First-principles data

Q: What does r²SCAN give for an In-on-Hg substitution (4-fold site) in tetragonal Cs5Hg19 (space group I4/m, no. 87) (1 in every 19 substituted)?
A: The density of states within about 0.4 eV of the Fermi level is 0.433 states/eV per atom.

Task: estimate the SOGGA11 result for a neutral Mg vacancy (site 3 of 3) in Ba2Mg4GaSn3 (space group P-4m2) (30-atom cell).
Answer: density of states within about 0.4 eV of the Fermi level 0.427 states/eV per atom

Q: What does r²SCAN give for a Ni-on-Pd substitution (site 2 of 3) in monoclinic Pd3Bi2S2 (space group C2/m, no. 12) (1 in every 12 substituted)?
A: The density of states within about 0.4 eV of the Fermi level is 0.302 states/eV per atom.

Task: estimate the r²SCAN result for a neutral Pt-on-Sn antisite in tetragonal TiPt6Sn (space group P4/mmm, no. 123) (supercell size: 32 atoms).
Answer: density of states within about 0.4 eV of the Fermi level 0.550 states/eV per atom

Task: estimate the PBEsol result for Ir substituting for Co (site 2 of 3) in NbMoCo4 (space group P-6m2) (1 in 24) (remark: doubtful: the cells may be in different spin or electronic states, so their differences needn't come from the stated change).
Answer: density of states within about 0.4 eV of the Fermi level 1.509 states/eV per atom

Task: estimate the r²SCAN result for tetragonal Cr4Al13Si4 (space group I-4m2, no. 119).
Answer: density of states within about 0.4 eV of the Fermi level 0.304 states/eV per atom, spin polarisation near the Fermi level 5.44 % and largest spin moment on one atom 0.577 μB

Q: What does HSE06 give for Cu substituting for Ir (next to 2 In and 10 Ir) in Ir8In (space group I4/mmm) (1 in 24)?
A: The density of states within about 0.4 eV of the Fermi level is 0.737 states/eV per atom.

Task: estimate the r²SCAN result for a neutral vacant Y site (site 1 of 2) in tetragonal Y3VPd12 (space group P4/mmm, no. 123) (supercell size: 32 atoms).
Answer: density of states within about 0.4 eV of the Fermi level 0.697 states/eV per atom

Task: estimate the r²SCAN result for Hg substituting for Zn (next to 4 Ta and 8 Zn) in TaCuZn2 (space group P4mm) (1 in 16).
Answer: density of states within about 0.4 eV of the Fermi level 0.388 states/eV per atom

Q: What does PBEsol give for hexagonal GdPdCd (space group P-62m, no. 189)?
A: The density of states within about 0.4 eV of the Fermi level is 1.017 states/eV per atom, the spin polarisation near the Fermi level is -32.69 % and the largest spin moment on one atom is 7.035 μB.

Task: estimate the r2SCAN+rVV10 result for orthorhombic CrMnO2F2 (space group Cmmm, no. 65).
Answer: density of states within about 0.4 eV of the Fermi level 0.116 states/eV per atom, spin polarisation near the Fermi level 100 % and largest spin moment on one atom 3.481 μB

Q: What does r²SCAN give for a neutral vacant As site (site 1 of 3) in triclinic In4AlN2As3 (space group P1, no. 1) (supercell size: 30 atoms)?
A: The density of states within about 0.4 eV of the Fermi level is 0.134 states/eV per atom.